First-principles data

compound & symmetry & system & theory & remark & result & lab value \\
\hline
MoRuIrO$_{6}$ & P3m1 & -1% biaxial strain in the (0001) plane & HSE12s & - & near-Fermi-level density of states (DOS, window half-width ≈ 0.2 eV) 0.168 states/eV per atom; degree of spin polarisation around E$_{F}$ 20.62 %; highest spin moment of any atom 1.409 μ_B; energy relative to the unstrained structure 5.792 meV per atom; average in-plane stress (tensile positive) -6.773 GPa & - \\
MnFeNiGa & F-43m & at 10 GPa & hybrid DFT (HSE06) & - & near-Fermi-level density of states (DOS, window half-width ≈ 0.2 eV) 0.812 states/eV per atom; degree of spin polarisation around E$_{F}$ -67.79 % & - \\
diindium selenide (In$_{2}$Se) & Cmcm & on the lattice of In2Te & DFT (PBEsol) & - & near-Fermi-level density of states (DOS, window half-width ≈ 0.2 eV) 0.307 states/eV per atom & - \\
rhombohedral LaFeO3 & R-3c & -1.2% biaxial strain in the (0001) plane & r2SCAN+rVV10 & - & near-Fermi-level density of states (DOS, window half-width ≈ 0.2 eV) 0.275 states/eV per atom; degree of spin polarisation around E$_{F}$ -23.20 %; highest spin moment of any atom 3.863 μ_B; energy relative to the unstrained structure 3.141 meV per atom; average in-plane stress (tensile positive) -3.175 GPa & unstrained LaFeO3 (Pnma): ordered moment = 4.6 μB (for Fe) \\
PtAlGe & F-43m & on the lattice of PtAlSn & DFT (r2SCAN) & - & near-Fermi-level density of states (DOS, window half-width ≈ 0.2 eV) 0.352 states/eV per atom; average v$_{F}$ 8.893 10⁵ m/s & - \\
ScMn$_{5}$ & F$\bar{4}$3m & - & r2SCAN-L & not the ground state & near-Fermi-level density of states (DOS, window half-width ≈ 0.2 eV) 1.282 states/eV per atom; degree of spin polarisation around E$_{F}$ -60.48 %; highest spin moment of any atom 4.006 μ_B & - \\
ruthenium monoaluminide (RuAl) & I4$_{1}$/amd & - & WC & - & near-Fermi-level density of states (DOS, window half-width ≈ 0.2 eV) 0.912 states/eV per atom; average v$_{F}$ 3.306 10⁵ m/s & - \\
kotulskite (palladium monotelluride) & P6$_{3}$/mmc & +2.4% uniaxial strain along [1-100], other dimensions held & DFT (LDA) & - & near-Fermi-level density of states (DOS, window half-width ≈ 0.2 eV) 0.509 states/eV per atom; energy relative to the unstrained structure 5.308 meV per atom; stress along the uniaxial loading direction (positive for tension) 3.690 GPa & - \\